DFT results

| compound | symmetry | functional | remark | E_form [eV per atom] | expt. |
|---|---|---|---|---|---|
| MgZn2SSe2 | Cmc21 | WC | doubtful: it includes the strain energy of another functional's geometry | -0.90 | - |
| titanium orthosilicate | P2/c | WC | doubtful: it includes the strain energy of another functional's geometry | -2.93 | - |
| Al4S4BrClI2 | P1 | HSE06+D3(BJ) | - | -1.29 | - |
| Na3LaO3 | Pm-3m | DFT-LDA | - | -2.24 | - |
| Mo6AlSi | Pm-3 | TM | - | -0.32 | - |
| BaPdInAl | R3m | DFT-LDA | - | -0.53 | - |
| Nb2Si3C5 | P3m1 | r2SCAN meta-GGA | - | -0.03 | - |
| Ti2HfGa5 | I4mm | r2SCAN meta-GGA | - | -0.38 | - |
| δ-yttrium dihydride | - | r2SCAN+SOC | - | -0.81 | formation enthalpy -54 kcal/mol, or -0.781 eV/atom (298.15 K) |
| CdBeSSe | Pmn21 | r2SCAN+D3(BJ) | doubtful: it includes the strain energy of another functional's geometry | -0.88 | - |
| Mg2TiRh4In | P4/mmm | LAK | - | -0.73 | - |
| Zr6NiInGa | P-6 | DFT-LDA | doubtful: it includes the strain energy of another functional's geometry | -0.35 | - |
| K2PtCl6-type Rb2WCl6 | - | MACE-MPA-0 (machine-learned potential) | - | -1.52 | formation enthalpy -1429 kJ/mol (single crystal, 298 K) |
| CrTaF6 | Fm-3m | HSE06 hybrid DFT | doubtful: it includes the strain energy of another functional's geometry | -2.90 | - |
| CaAsPN4 | Cc | BEEF-vdW | - | -0.36 | - |
| Sc3AuGa2 | P4/mmm | optB88-vdW | doubtful: it includes the strain energy of another functional's geometry | -0.70 | - |